DFT results

formula; space group; system; method; remark; CBM effective mass [m0]
Sb4SSe3Te2; Cm; sheet, 2 layers; r2SCAN+D3(BJ); doubtful; 0.15
La3YZr4O14; No. 166; -; PW91; -; 0.88
zincblende MgSe; -; -; mBJ; -; 0.27
Na4MoWO8; F-43m; -; LAK; doubtful; 7.82